First-principles data

r2SCAN+rVV10 gives a neutral Se vacancy in Bi3Te2Se (P-3m1) (36-atom cell) a mean radial shift ⟨Δr⟩ of the defect's first neighbours (negative if inward) of -0.108 Å and a maximum change in position of a host atom of 0.167 Å.
r2SCAN+SOC gives Ti6Al2N (P-3m1, No. 164) an electronic density of states near the Fermi level (within about 0.4 eV) of 0.902 states/eV per atom.
PBEsol+D3 gives CuGaGe(1 1 0) surface (F-43m, No. 216) (slab thickness = 10.2 Å) a WF of 4.56 eV.
HSE06 predicts that a Si-for-As substitution in AsOF (Cc, No. 9) (sublattice concentration 1/12) has a calculated widest gap in the density of states around E_F of 3.244 eV, a calculated gap between the highest occupied and lowest unoccupied levels of 3.244 eV and a total spin magnetic moment of the cell of 1 μ_B.
PBEsol+SOC gives a (110) film of GdAl (about 8 Å thick) a magnetic moment of 3.71 Bohr magnetons per atom.
GAM gives Cs2Ni3S4(1 1 0) surface (Fmmm, No. 69) (slab thickness = 10.1 Å) a magnetic moment of 0.11 Bohr magnetons per atom.
HISS predicts that the (11-20) surface of Y2NO (R-3m) (10.2 Å film) has a WF of 3.11 eV.
PBEsol+DMFT gives NbCoSi (F-43m, No. 216) a maximum long-time d-shell magnetic moment in the paramagnetic phase of 0.037 μ_B and a maximum equal-time d-shell moment of 1.716 μ_B.
r2SCAN+rVV10 predicts that Rh substituting for Fe in Sr3ZrFe2O9 (P-3m1) (1 in 6) has an electronic density of states near the Fermi level (within about 0.4 eV) of 0.113 states/eV per atom, a spin polarization near E_F of -4.05 %, a total spin magnetic moment of the cell of 19 μ_B and a largest single-site spin moment (m_max) of 3.628 μ_B.
SCAN gives a Na-for-Ba substitution in trigonal BaSi2 (P-3m1, No. 164) (16.7% Na-doped) an electronic density of states near the Fermi level (within about 0.4 eV) of 0.259 states/eV per atom.
HSE06 predicts that K2MgSnTe4(1 0 0) surface (I-42m, No. 121) (slab thickness = 12.8 Å) has an average nearest-neighbor distance ⟨d_NN⟩ of 2.988 Å, a vertical distance between the film's topmost and bottommost nuclei of 11.85 Å and a shortest nearest-neighbor distance of 2.751 Å.
PBEsol gives RuCo3(11-20) surface (P-6m2, No. 187) (slab thickness = 6.4 Å) a WF of 4.54 eV.
PBEsol gives Cs2K4IBr5 (Cmmm, No. 65) a shear sound speed (polycrystalline) of 1.409 km s⁻¹ and a θ_D^el of 135.0 K.
PBEsol predicts that VCoPtPd (I-4m2, No. 119) (remark: doubtful) has a minimum optical phonon frequency ω_min at the Γ point (imaginary modes negative) of 129.5 1/cm.
HSE06 gives the (11-20) surface of CoAl3 (P-3m1) (8.4 Å film) a magnetic moment of 0.33 Bohr magnetons per atom.
r²SCAN gives CoPt3Cu3(11-20) surface (R3m, No. 160) (slab thickness = 4.0 Å) a WF of 4.74 eV.
r²SCAN gives a Na-for-Mg substitution in MgGa4O7 (C2/c, No. 15) (sublattice concentration 1/4) a total spin magnetic moment of the cell of 1 μ_B and a largest single-site spin moment (m_max) of 0.264 μ_B.
PBEsol gives a Cd-for-Al substitution in MoSi2-type Au2Al (sublattice concentration 1/16) an electronic density of states near the Fermi level (within about 0.4 eV) of 0.262 states/eV per atom.
TM gives the (110) surface of ScNi (Pm-3m) (13.3 Å film) an electronic density of states near the Fermi level (within about 0.2 eV) of 0.734 states/eV per atom.
PBEsol predicts that RuPdGa2 (P4/mmm, No. 123) has a bulk modulus K of 192 GPa.
rev-vdW-DF2 predicts that Sb2S2Te (R-3m, No. 166) has a minimum optical phonon frequency ω_min at the Γ point (imaginary modes negative) of 51.14 1/cm.
LDA gives a neutral Zr vacancy (14-fold site) in Zr6FeSi2 (P31m, No. 157) (calculated in a cell of 27 atoms) an electronic density of states near the Fermi level (within about 0.4 eV) of 1.010 states/eV per atom.
LDA gives Pt5Al(1 1 0) surface (C2/m, No. 12) (slab thickness = 10.9 Å) an electronic density of states near the Fermi level (within about 0.2 eV) of 1.008 states/eV per atom.
PBEsol+DMFT predicts that Fe3NiN (Pm-3m) has a maximum long-time d-shell magnetic moment in the paramagnetic phase of 1.394 μ_B and a maximum equal-time d-shell moment of 2.193 μ_B.
HSE06 predicts that Bi2SO6(0 0 1) surface (C2/c, No. 15) (slab thickness = 7.8 Å) has an electron affinity of 2.29 eV.
r²SCAN gives Ti5MoMn6(0 0 1) surface (Immm, No. 71) (slab thickness = 12.5 Å) (remark: doubtful) an electronic density of states near the Fermi level (within about 0.2 eV) of 0.734 states/eV per atom, a spin polarization near E_F of -54.94 % and a largest single-site spin moment (m_max) of 3.215 μ_B.
HSE06 gives Ba2AuCu (Fm-3m, No. 225) (remark: doubtful: it includes the strain energy of another functional's geometry) a heat of formation of -0.31 eV atom⁻¹.
PET-OMat-S (machine-learned potential) predicts that Zr3Se (I-4) has a Voigt–Reuss–Hill shear modulus of 51.14 GPa, an E_Hill of 132.5 GPa, an elastic modulus C11 of 171.8 GPa, an elastic modulus C12 of 82.29 GPa, an elastic modulus C13 of 68.99 GPa and an elastic modulus C33 of 187.3 GPa.
r²SCAN gives SrLaNiO4(1 0 0) surface (I4mm, No. 107) (slab thickness = 3.8 Å) a surface energy σ of 1.04 J m-2.
rSCAN gives Cu2SeTe (I-42d) an atomic volume of 22.4 Å^3/atom.
r2SCAN+D4 predicts that a neutral Au-on-Mg antisite in MgAu2O4 (C2/c, No. 15) (calculated in a cell of 28 atoms) (remark: doubtful) has a calculated widest gap in the density of states around E_F of 0.543 eV.
r²SCAN gives a (001) film of Fe2AgS3 (thickness ≈ 11 Å, Te substituted for the outermost S) (remark: doubtful) an electronic density of states near the Fermi level (within about 0.2 eV) of 0.355 states/eV per atom, a spin polarization near E_F of 52.04 % and a largest single-site spin moment (m_max) of 2.937 μ_B.